{"compound": "diamond(100)-(2×1), with one H on each dimer atom", "system": "recoil ejection of CH from the surface, kick along the outward normal to the group CH as a whole, which has 3 C-C bonds to the surface and whose C lies 1.01 Å below the highest atom, 1.01 nm² cell at 0 K", "method": "r²SCAN", "mean length of its C-C bonds to the surface (before the kick) [Å]": 1.57, "C-H bond length within the group (before the kick) [Å]": 1.10, "total Bader charge of the group (before the kick) [e]": 0.00}